crystal; space group; theory; ε∞ (r2SCAN)
Mo3W4Te6S8; P-6, #174; r2SCAN; 12.44